Calculated properties

Formula & Symmetry & Functional & Volume per atom [Å³ per atom] \\
\hline
Y$_{3}$Zn$_{2}$Ag & P$\bar{3}$m1 & LDA & 21 \\
Fe$_{2}$Ni & Cmcm & PBEsol & 11 \\